MoO(NH2)* → Mo(NH2)* + O* on the Mo/N-terminated β-Mo2N(001) surface was studied in r2SCAN+rVV10//rev-vdW-DF2 (remark: this method puts whole depositions too far uphill), where its reaction energy with each species adsorbed separately equals 1.54 eV.

the surface reaction SiHI(a) → SiI(a) + H(a) on the Si termination of TiSi(210) (unit cell axes b < c < a) was studied in optB88-vdW//rev-vdW-DF2 (remark: not checked against measurements), where its reaction energy with each species adsorbed separately equals 0.28 eV.